{"compound": "Li3PS4(100)", "space_group": "I-42m, #121", "system": "13.9 Å film", "method": "PBE0@PBE", "electron affinity [eV]": 2.80}
{"compound": "AlGaCl6", "space_group": "C2", "method": "LDA", "volume [Å³ per atom]": 21.2}
{"compound": "CoFeB", "space_group": "Pbcm, #57", "method": "GGA-PBE", "volume [Å³ per atom]": 8.9}
{"compound": "NbTaNa2O6", "space_group": "Fm-3m, #225", "method": "MACE-MPA-0+D3(BJ) (machine-learned potential)", "shear modulus (Hill average) [GPa]": 101.0, "Young's modulus (Hill average) [GPa]": 256.9, "elastic constant C11 [GPa]": 412.5, "elastic constant C12 [GPa]": 76.01, "elastic constant C44 [GPa]": 70.81, "highest zone-centre vibration of the computed cell [cm⁻¹]": 955.4}
{"compound": "HfN", "space_group": "P63/mmc", "system": "S substituting for N, under -3% of biaxial strain in the (0001) plane, 1 in 18", "method": "SevenNet-0 (machine-learned potential)", "substitution energy [eV]": 2.72}
{"compound": "Ti2HfN3", "space_group": "I4/mmm, #139", "method": "r²SCAN", "density of states within about 0.4 eV of the Fermi level [states/eV per atom]": 0.378}
{"compound": "TiZrN2", "space_group": "R-3m, #166", "system": "neutral antisite Zr on the Ti sublattice, 28-atom cell", "method": "GGA-PBEsol", "density of states within about 0.4 eV of the Fermi level [states/eV per atom]": 0.381}
{"compound": "willemite-II Si3N4", "space_group": "I-43d, #220", "system": "Al incorporated on the Si sublattice, 8.33% Al", "method": "GGA-PBEsol", "lattice constant a [Å]": 6.487, "mean distance from the doped site to its 4 nearest neighbours [Å]": 1.859, "change in volume per atom [%]": 1.515}
{"compound": "Au4Y3", "space_group": "R-3, #148", "system": "neutral Au vacancy defect (site 3 of 3), 28-atom cell", "method": "r²SCAN", "mean outward shift of the defect site's first shell of neighbours [Å]": -0.024, "largest shift of a host atom [Å]": 0.305}
{"compound": "IrCo3Ru2", "space_group": "P-3m1", "system": "(10-10) surface, 6.8 Å film", "method": "GGA-PBEsol", "work function [eV]": 4.78}
{"compound": "PtZrS4", "space_group": "P3m1, #156", "system": "Nb incorporated on the Zr sublattice, 1 in 4", "method": "r²SCANh", "theoretical widest gap near the Fermi level [eV]": 0.247, "theoretical gap between filled and empty levels [eV]": 0.000}
{"compound": "W2AlGaB2", "space_group": "C2", "system": "Pb substituting for Al, 1 in 5", "method": "GGA-PBE", "density of states within about 0.4 eV of the Fermi level [states/eV per atom]": 0.243}
{"compound": "VTaO5(010)", "space_group": "P21/m, #11", "system": "3.7 Å film", "method": "HSE", "theoretical band gap [eV]": 3.32}
{"compound": "VHfB2", "space_group": "Pmn21, #31", "method": "GGA-PBEsol", "lattice constant a [Å]": 3.070, "lattice constant b [Å]": 6.078, "lattice constant c [Å]": 4.620, "density [g/cm³]": 9.672, "mean distance to the nearest neighbour [Å]": 2.070, "shortest distance between two atoms [Å]": 1.811}
{"compound": "Al2InP3", "space_group": "Cmc21, #36", "method": "GGA-PBE", "formation energy [eV per atom]": -0.50}
{"compound": "MoSeTe", "space_group": "Pm, #6", "system": "nanosheet, 1 layer", "method": "PBE+D3(BJ)", "cleavage energy [J/m²]": 0.65}